Simulation summary

* CuIr2Ti in P4/mmm, no. 123, Vac_Ir^× defect, 32-atom cell, from the pure elements: r2SCAN+SOC ΔEf 2.01 eV
* CrF6Li2 in P42/mnm, no. 136, Zn_Li defect, 1 in 8: PBEsol calculated largest Eg near the Fermi energy 1.536 eV, calculated highest occupied to lowest unoccupied eigenvalue gap 0.000 eV
* AgCu2(110) surface in I4/mmm, no. 139, 9.6 Å film: r²SCAN density of electronic states g(E) within roughly 0.2 eV on either side of the Fermi level 0.254 states/eV per atom
* AlMnRh2 in Fm-3m, no. 225: PBEsol cell volume per atom 13.2 Å³/atom
* Al2CuPt2Ti in P2/m, no. 10, Ti_Pt^× defect (13-fold site), 36-atom cell: r²SCAN density of electronic states g(E) within roughly 0.4 eV on either side of the Fermi level 0.476 states/eV per atom
* AlPt5(110) surface in P4/mmm, no. 123, 9.8 Å film: EAM (force field) specific surface energy 1.99 J/m2
* CoNi5Rh4(110) surface in C2/m, no. 12, 10.5 Å film: r²SCAN specific surface energy 2.55 J/m2
* Al2Au2Dy(100) surface in P4/nmm, no. 129, 4.3 Å film: PBEsol+U (remark: doubtful: it includes the strain energy of another functional's geometry) specific surface energy 1.06 J/m2
* V3W5 in Im-3m, no. 229: MS0 density of electronic states g(E) within roughly 0.4 eV on either side of the Fermi level 0.608 states/eV per atom
* Bi3SbSe8 in P1, no. 1: HSE06+D3 calculated bandgap 1.17 eV
* Al8W3 in C2/m, no. 12: PET-MAD-S 1.6 (machine-learned potential) cell volume per atom 14.9 Å³/atom
* LaRhGa5 in P4/mmm: r²SCAN unit cell dimension a 4.402 angstrom, unit-cell parameter c 7.024 angstrom
* Ca2Pb4S2Se3Te in Pmm2, no. 25: PBEsol E_form -0.98 eV atom⁻¹
* As2Au3KNa2 in R-3m, no. 166: PET-OMAD-S+D3(BJ) (machine-learned potential) cell volume per atom 21.8 Å³/atom
* potassium permanganate, (001)-cut slab, about 11 Å thick: PBEsol+U E_vac − E_CBM 5.28 eV
* Hf4Se5TaTe5 in P3m1, no. 156, Vac_Te^× defect (site 3 of 5), 45-atom cell: rVV10 (remark: doubtful: the cells may differ in a second way, such as a distortion that only some of them made, so their differences needn't come from the stated change) density of electronic states g(E) within roughly 0.4 eV on either side of the Fermi level 0.393 states/eV per atom